Simulation summary

Calculations on Th3Ni3Sb4 [I-43d] with DFT-PBE yield a formation enthalpy of -0.9 eV per atom.
With r2SCAN+rVV10, we obtain for MnC6I2 [P-3m1] (remark: the magnetic order is undecided) a maximum local magnetic moment of 4.59 μ_B, a magnetic polarization J of 0.36 T, an absolute DOS spin polarization at EF of 0.0 % and an energy advantage of parallel spin alignment over the best alternative arrangement of 0.0 meV per magnetic atom.